Simulation summary

| formula | space group | functional | a-axis lattice constant [Å] | cell parameter along the c axis [Å] |
|---|---|---|---|---|
| tetragonal CaSc2O4 | I41/amd, tetragonal | HSE06 | 6.422 | 9.088 |